Relaxed structures from a DFT study of interstitial Li at the P core of the 90° Shockley partial in InP (F-43m)

They can include metastable forms and reference structures, such as a clean host or a free molecule. Learned potentials proposed many of the starting structures, and made any amorphous part.

The defect in the dipole's cell (In288LiP288, charge -1), relaxed in r2SCAN:
577
Lattice="20.4103 -20.5032 0.021 22.9027 20.5032 -0.0398 0 0 16.707" pbc="T T T"
P 21.218 -17.533 0.015
In 23.615 -16.671 0.014
P 16.272 -14.112 0.018
In 18.694 -13.255 0.014
P 11.424 -10.654 0.024
In 30.634 -6.482 0
In 8.945 -6.375 0.017
P 37.65 -3.871 0.022
P 8.848 -3.82 0.017
In 3.963 -2.99 0.01
In 37.351 0.336 0.03
In 1.125 0.417 0.011
In 8.189 0.4 0.035
P 36.827 2.914 0.027
In 39.266 3.824 0.001
P 24.609 6.396 -0.017
P 31.925 6.38 0.023
P 17.439 6.452 -0.008
In 27.035 7.226 -0.012
In 19.832 7.285 -0.018
In 34.334 7.272 -0.01
P 19.836 9.837 -0.01
P 27.058 9.794 -0.013
In 15.027 10.663 0.015
In 22.235 10.685 -0.019
In 29.471 10.667 0.002
P 22.178 13.243 -0.02
P 29.437 13.231 -0.015
In 17.36 14.08 -0.002
In 24.584 14.091 -0.024
P 24.455 16.648 -0.034
In 19.619 17.494 -0.02
In 32.953 -2.962 0.132
P 3.547 -0.451 0.072
In 31.942 3.812 0.071
P 14.978 13.216 0.064
P 32.698 -0.411 0.23
In 14.54 0.596 0.189
Li 34.513 1.071 1.094
In 12.054 0.598 1.459
P 12.744 -3.723 1.927
In 25.413 0.366 1.892
In 12.664 -6.3 2.03
P 25.744 2.935 2.039
P 11.428 3.042 2.01
In 28.22 3.721 2.022
In 6.76 3.891 2.031
In 13.79 3.946 2.038
In 9.069 7.284 2.022
P 17.622 -17.519 2.113
In 20.032 -16.66 2.105
P 19.912 -14.105 2.099
P 27.087 -14.065 2.062
In 15.055 -13.253 2.113
In 22.318 -13.253 2.092
P 15.038 -10.678 2.098
P 22.273 -10.698 2.086
P 29.45 -10.678 2.063
In 31.86 -9.879 2.071
In 10.21 -9.769 2.118
In 17.465 -9.822 2.096
In 24.672 -9.838 2.083
P 17.506 -7.258 2.097
P 24.688 -7.289 2.079
P 31.838 -7.341 2.066
P 10.224 -7.183 2.104
In 19.932 -6.406 2.086
In 27.083 -6.44 2.074
P 27.139 -3.897 2.054
P 5.221 -3.828 2.109
P 20.077 -3.849 2.09
In 29.521 -3.061 2.075
In 22.502 -2.973 2.063
In 36.49 -2.955 2.111
In 7.643 -2.922 2.143
In 15.27 -2.929 2.053
P 29.802 -0.515 2.088
P 36.08 -0.463 2.075
P 15.899 -0.444 2.108
P 22.934 -0.44 2.05
In 4.793 0.423 2.137
In 18.271 0.426 2.093
In 40.888 0.435 2.072
P 4.396 2.969 2.076
P 18.512 2.984 2.07
In 20.91 3.847 2.064
P 28.266 6.317 2.053
P 21.006 6.407 2.069
P 35.523 6.363 2.089
P 13.841 6.48 2.068
In 30.682 7.213 2.114
In 16.242 7.28 2.077
In 23.411 7.264 2.067
P 16.236 9.828 2.091
P 23.436 9.826 2.07
P 30.706 9.8 2.09
In 18.628 10.677 2.076
In 25.848 10.679 2.069
P 18.572 13.229 2.076
P 25.81 13.242 2.068
In 20.964 14.084 2.07
In 28.224 14.115 2.074
P 20.834 16.637 2.062
In 23.223 17.499 2.055
P 22.878 20.048 2.058
In 34.182 -6.388 2.155
P 34.105 -3.822 2.237
P 33.083 2.848 2.23
In 35.628 3.796 2.168
P 7.245 -0.383 2.254
In 32.155 0.351 2.687
P 12.315 -0.422 3.848
P 30.617 -4.076 4.126
In 11.637 -2.886 4.086
P 26.332 -0.449 4.143
In 28.692 0.432 4.119
In 37.329 0.434 4.05
P 14.926 2.974 4.11
P 22.098 2.981 4.147
P 7.88 3.1 4.142
In 17.315 3.836 4.148
In 24.529 3.827 4.115
In 10.27 3.939 4.109
P 24.623 6.397 4.143
P 10.261 6.481 4.112
In 27.046 7.244 4.126
P 27.082 9.821 4.147
P 24.438 16.636 4.147
P 21.23 -17.527 4.194
In 23.631 -16.67 4.189
P 16.3 -14.087 4.196
P 23.509 -14.115 4.18
In 25.904 -13.26 4.169
In 18.716 -13.238 4.188
P 11.415 -10.677 4.201
P 18.678 -10.682 4.18
P 25.85 -10.71 4.167
In 28.247 -9.88 4.157
In 13.831 -9.768 4.177
In 21.09 -9.831 4.175
P 21.123 -7.276 4.172
P 28.233 -7.342 4.158
P 13.851 -7.185 4.152
In 30.643 -6.594 4.162
In 16.301 -6.366 4.181
In 23.526 -6.408 4.164
In 9.023 -6.243 4.194
P 23.649 -3.856 4.161
P 37.69 -3.878 4.168
P 16.415 -3.803 4.186
P 9.06 -3.638 4.201
In 3.938 -3 4.188
In 18.881 -2.965 4.169
In 26.056 -3.002 4.153
P 3.555 -0.456 4.183
P 19.341 -0.434 4.225
P 39.749 -0.435 4.166
In 1.154 0.425 4.17
In 14.712 0.401 4.184
In 21.774 0.431 4.152
P 29.373 2.924 4.186
P 36.918 2.98 4.214
In 39.33 3.86 4.17
P 31.888 6.321 4.224
P 17.407 6.397 4.16
In 34.308 7.242 4.185
In 12.657 7.297 4.155
In 19.804 7.252 4.155
P 12.639 9.837 4.154
P 19.822 9.809 4.158
In 15.033 10.671 4.169
In 22.221 10.669 4.158
In 29.498 10.719 4.164
P 14.992 13.221 4.185
P 22.17 13.226 4.157
P 29.504 13.301 4.156
In 17.378 14.076 4.165
In 24.573 14.08 4.154
In 19.644 17.516 4.15
In 31.881 3.734 4.329
In 32.908 -3.116 4.395
In 8.366 0.582 4.382
P 32.229 -0.65 5.145
In 10.851 0.588 5.651
P 30.145 -0.655 5.943
P 36.206 -0.469 6.148
P 29.449 -10.685 6.248
In 27.099 -6.46 6.25
P 27.173 -3.909 6.246
In 29.57 -3.152 6.21
In 22.497 -2.982 6.249
In 40.925 0.442 6.237
P 11.437 3.037 6.172
P 18.486 2.982 6.242
P 25.686 2.998 6.24
In 20.897 3.837 6.23
In 13.828 3.86 6.213
In 28.126 3.86 6.224
P 13.838 6.417 6.223
P 21 6.4 6.242
P 28.23 6.416 6.245
In 9.069 7.273 6.213
In 16.228 7.265 6.245
In 23.409 7.252 6.23
P 23.431 9.814 6.243
In 18.628 10.657 6.246
In 25.844 10.662 6.236
P 18.58 13.209 6.242
P 25.8 13.224 6.239
In 20.969 14.081 6.246
In 28.211 14.094 6.238
P 20.843 16.637 6.238
In 23.232 17.506 6.242
P 22.928 20.062 6.244
P 17.634 -17.514 6.301
In 20.043 -16.658 6.289
P 19.915 -14.101 6.28
P 27.085 -14.073 6.271
In 22.322 -13.251 6.272
In 15.08 -13.218 6.28
P 15.05 -10.653 6.262
P 22.277 -10.694 6.266
In 31.852 -9.875 6.27
In 10.21 -9.767 6.285
In 17.477 -9.814 6.266
In 24.676 -9.833 6.252
P 17.516 -7.256 6.256
P 24.695 -7.282 6.253
P 31.842 -7.336 6.27
P 10.223 -7.182 6.281
In 34.231 -6.508 6.321
In 19.939 -6.405 6.257
In 12.662 -6.301 6.264
P 5.199 -3.856 6.267
P 20.076 -3.851 6.251
P 12.731 -3.718 6.268
In 36.519 -3.021 6.252
In 7.609 -2.929 6.267
In 15.236 -2.911 6.296
P 6.999 -0.44 6.316
P 22.887 -0.441 6.261
In 4.633 0.416 6.307
In 18.107 0.436 6.297
In 25.278 0.459 6.25
P 4.386 2.974 6.264
In 6.76 3.88 6.258
In 35.677 3.851 6.303
P 35.565 6.41 6.268
In 30.665 7.253 6.283
P 16.229 9.818 6.252
P 30.699 9.828 6.259
P 34.192 -3.963 6.396
P 15.647 -0.375 6.41
P 33.256 2.934 6.413
In 33.901 0.456 6.763
P 10.578 -0.439 8.026
In 29.061 0.436 8.128
P 26.584 -0.434 8.24
In 37.373 0.387 8.222
In 25.9 -13.206 8.344
P 25.871 -10.658 8.343
In 28.275 -9.827 8.334
P 21.125 -7.265 8.35
P 28.296 -7.274 8.338
P 13.883 -7.232 8.329
In 16.322 -6.396 8.349
In 23.535 -6.403 8.343
P 30.779 -3.883 8.327
P 37.691 -3.923 8.336
P 16.465 -3.843 8.342
P 23.671 -3.843 8.336
In 18.908 -2.984 8.346
In 26.078 -2.966 8.32
In 11.264 -2.907 8.26
P 39.769 -0.457 8.321
P 19.333 -0.449 8.342
In 21.731 0.445 8.333
P 7.936 2.974 8.324
P 22.067 2.991 8.333
P 29.386 2.972 8.281
P 15.007 3.109 8.327
In 10.296 3.889 8.271
In 17.381 3.911 8.336
In 24.487 3.86 8.327
P 10.256 6.436 8.293
P 24.597 6.415 8.336
P 17.438 6.458 8.337
In 12.657 7.245 8.312
In 19.834 7.284 8.335
In 27.016 7.261 8.34
P 12.647 9.785 8.318
P 19.834 9.837 8.341
P 27.05 9.821 8.339
In 22.237 10.679 8.336
In 29.468 10.677 8.349
P 22.179 13.236 8.338
P 29.435 13.239 8.336
In 17.387 14.032 8.333
In 24.586 14.084 8.334
P 24.459 16.641 8.33
In 19.642 17.487 8.329
P 21.236 -17.528 8.38
In 23.629 -16.662 8.373
P 16.286 -14.092 8.373
P 23.518 -14.103 8.36
In 18.706 -13.239 8.367
P 11.412 -10.669 8.379
P 18.672 -10.678 8.359
In 13.837 -9.8 8.357
In 21.087 -9.825 8.353
In 8.944 -6.37 8.371
In 30.699 -6.447 8.351
P 8.847 -3.816 8.371
In 3.967 -2.994 8.37
P 3.568 -0.453 8.442
In 1.157 0.423 8.4
In 8.19 0.399 8.389
P 36.899 2.93 8.372
In 31.865 3.781 8.421
In 39.308 3.851 8.351
P 31.882 6.36 8.37
In 34.307 7.251 8.353
In 15.04 10.627 8.353
P 15.002 13.173 8.391
In 14.541 0.597 8.543
In 33.184 -3.097 8.56
P 33.952 -0.633 9.185
In 12.055 0.596 9.814
P 35.984 -0.625 10.136
P 12.743 -3.721 10.282
P 29.984 -0.506 10.262
In 25.362 0.436 10.346
P 27.084 -14.069 10.417
In 22.323 -13.245 10.446
P 15.032 -10.69 10.45
P 22.282 -10.689 10.438
P 29.443 -10.691 10.419
In 31.854 -9.915 10.422
In 17.459 -9.827 10.449
In 24.681 -9.826 10.434
P 31.837 -7.382 10.419
P 17.505 -7.26 10.45
P 24.708 -7.272 10.428
In 19.931 -6.406 10.44
In 27.108 -6.429 10.42
In 12.664 -6.298 10.384
P 27.205 -3.873 10.401
P 20.078 -3.846 10.441
In 29.603 -3.054 10.4
In 36.516 -3.139 10.441
In 22.503 -2.971 10.422
In 15.268 -2.927 10.41
P 22.92 -0.43 10.403
In 40.863 0.439 10.428
P 4.398 2.967 10.436
P 11.429 3.039 10.363
P 18.508 2.991 10.428
P 25.705 2.984 10.402
In 35.548 3.711 10.435
In 28.157 3.819 10.397
In 6.76 3.889 10.387
In 13.791 3.942 10.392
In 20.906 3.856 10.435
P 35.509 6.311 10.427
P 21.003 6.414 10.431
P 28.242 6.386 10.419
P 13.842 6.476 10.422
In 9.066 7.272 10.376
In 16.245 7.272 10.432
In 23.411 7.265 10.437
P 16.236 9.819 10.449
P 23.434 9.826 10.432
P 30.702 9.821 10.438
In 18.629 10.667 10.435
In 25.847 10.678 10.437
P 18.571 13.221 10.44
P 25.809 13.241 10.43
In 20.964 14.077 10.429
In 28.224 14.113 10.432
P 20.831 16.633 10.424
In 23.221 17.497 10.415
P 22.856 20.046 10.421
P 17.639 -17.514 10.466
In 20.047 -16.653 10.464
P 19.917 -14.099 10.452
In 15.03 -13.27 10.459
In 10.21 -9.764 10.47
P 10.224 -7.179 10.457
In 34.222 -6.57 10.53
P 5.223 -3.83 10.469
In 7.644 -2.923 10.5
P 15.896 -0.441 10.467
In 4.805 0.423 10.504
In 18.266 0.433 10.461
P 33.029 2.885 10.546
In 30.671 7.242 10.46
P 7.254 -0.384 10.613
P 34.175 -4.039 10.664
In 32.295 0.419 10.809
P 12.315 -0.422 12.204
In 28.788 0.43 12.307
In 11.638 -2.886 12.441
P 39.576 -0.447 12.44
In 37.099 0.412 12.417
In 23.629 -16.67 12.547
P 16.279 -14.109 12.54
P 23.505 -14.116 12.535
In 18.699 -13.252 12.536
In 25.9 -13.262 12.523
P 11.419 -10.681 12.548
P 18.672 -10.692 12.531
P 25.844 -10.712 12.52
In 28.241 -9.884 12.511
In 13.831 -9.769 12.528
In 21.085 -9.835 12.526
P 21.126 -7.278 12.52
P 28.226 -7.346 12.511
P 13.853 -7.186 12.505
In 30.64 -6.617 12.508
In 16.302 -6.366 12.534
In 23.53 -6.405 12.513
In 9.024 -6.244 12.549
P 30.618 -4.1 12.468
P 23.664 -3.851 12.505
P 16.418 -3.803 12.539
In 3.936 -3.002 12.545
In 18.884 -2.963 12.525
In 26.073 -2.991 12.49
P 3.546 -0.458 12.538
P 26.414 -0.442 12.484
In 1.141 0.422 12.526
In 14.71 0.402 12.543
In 21.79 0.43 12.535
P 29.364 2.935 12.492
P 14.926 2.975 12.467
P 22.098 2.982 12.513
P 36.86 2.963 12.507
P 7.88 3.097 12.496
In 17.314 3.838 12.51
In 24.53 3.824 12.523
In 39.295 3.833 12.498
In 10.27 3.933 12.463
P 17.405 6.399 12.523
P 24.624 6.394 12.515
P 10.259 6.474 12.466
In 27.047 7.243 12.527
In 34.312 7.235 12.517
In 12.655 7.286 12.511
In 19.802 7.255 12.52
P 12.636 9.824 12.512
P 19.817 9.814 12.525
P 27.083 9.819 12.518
In 15.041 10.626 12.549
In 22.219 10.668 12.52
In 29.498 10.718 12.525
P 22.166 13.226 12.518
P 29.506 13.3 12.513
In 17.374 14.055 12.535
In 24.571 14.079 12.514
P 24.435 16.635 12.507
In 19.621 17.512 12.502
P 21.229 -17.529 12.554
P 37.673 -3.892 12.566
P 9.062 -3.639 12.556
P 19.353 -0.432 12.582
In 31.847 3.789 12.62
P 31.877 6.363 12.566
P 15.004 13.166 12.601
In 32.928 -3.185 12.716
In 8.37 0.581 12.741
P 32.25 -0.695 13.17
In 10.852 0.587 14.01
P 30.225 -0.701 14.088
In 29.534 -3.171 14.54
In 40.819 0.428 14.532
P 11.437 3.036 14.528
P 17.589 -17.523 14.64
In 20.012 -16.671 14.637
P 19.898 -14.113 14.629
P 27.082 -14.076 14.624
In 22.307 -13.261 14.623
In 15.081 -13.222 14.629
P 15.053 -10.656 14.612
P 22.266 -10.704 14.617
P 29.442 -10.69 14.602
In 31.845 -9.878 14.623
In 10.214 -9.772 14.634
In 17.478 -9.817 14.618
In 24.665 -9.84 14.604
P 17.519 -7.259 14.607
P 24.683 -7.29 14.603
P 31.819 -7.341 14.63
P 10.226 -7.185 14.633
In 27.081 -6.45 14.598
In 19.942 -6.407 14.609
In 12.664 -6.301 14.616
P 5.201 -3.859 14.622
P 20.086 -3.854 14.598
P 27.132 -3.904 14.598
P 12.733 -3.718 14.622
In 22.51 -2.98 14.603
In 36.456 -3.028 14.638
In 7.61 -2.93 14.621
In 15.239 -2.911 14.65
P 22.956 -0.451 14.605
P 36.146 -0.467 14.591
P 25.723 2.948 14.609
P 4.385 2.972 14.618
P 18.488 2.98 14.6
In 20.901 3.833 14.598
In 28.176 3.768 14.604
In 35.654 3.849 14.626
In 6.759 3.878 14.611
In 13.826 3.861 14.571
P 13.836 6.417 14.583
P 21.001 6.397 14.602
P 28.253 6.351 14.616
P 35.569 6.41 14.608
In 23.41 7.249 14.598
In 30.668 7.248 14.647
In 9.066 7.27 14.565
In 16.227 7.26 14.613
P 16.23 9.811 14.639
P 23.433 9.812 14.602
P 30.701 9.824 14.618
In 18.622 10.669 14.613
In 25.846 10.66 14.603
P 18.569 13.224 14.624
P 25.801 13.222 14.597
In 20.959 14.09 14.602
In 28.213 14.091 14.595
P 20.824 16.648 14.592
In 23.214 17.513 14.591
P 22.853 20.064 14.565
In 34.201 -6.494 14.698
P 6.998 -0.442 14.67
In 4.632 0.415 14.657
In 18.114 0.434 14.655
In 25.406 0.378 14.697
P 33.234 2.978 14.681
P 34.125 -3.948 14.791
P 15.652 -0.375 14.765
In 33.782 0.463 14.824
P 10.576 -0.441 16.382
In 30.152 0.387 16.443
In 11.265 -2.909 16.614
P 26.776 -0.484 16.629
P 29.539 2.896 16.631
In 10.296 3.894 16.626
P 10.256 6.441 16.647
P 23.506 -14.113 16.711
In 25.889 -13.22 16.696
P 18.664 -10.692 16.713
P 25.852 -10.676 16.696
In 13.849 -9.792 16.707
In 21.078 -9.837 16.707
In 28.253 -9.848 16.687
P 21.115 -7.279 16.703
P 28.243 -7.305 16.691
P 13.889 -7.226 16.681
In 16.329 -6.393 16.7
In 23.524 -6.414 16.697
P 23.658 -3.865 16.689
P 30.635 -3.941 16.688
P 16.473 -3.842 16.693
In 18.918 -2.986 16.695
In 26.036 -2.903 16.678
P 19.355 -0.453 16.688
P 39.767 -0.452 16.669
In 21.769 0.423 16.671
P 7.938 2.976 16.677
P 22.09 2.977 16.685
P 15.006 3.108 16.682
In 24.523 3.834 16.683
In 17.381 3.907 16.692
In 12.656 7.257 16.668
P 12.643 9.799 16.676
